Q: What does DFT (LDA) give for an O dopant on a F site (O_F) in InH2F in P4/mmm (1 in 8) (remark: doubtful: it includes the strain energy of another functional's geometry)?
A: The substitution energy E_sub is 2.75 eV.

Task: estimate the DFT-r2SCAN result for Na4Fe3ZnAs4 in Pmm2 (remark: doubtful: it includes the strain energy of another functional's geometry).
Answer: ΔE_f -0.38 eV/atom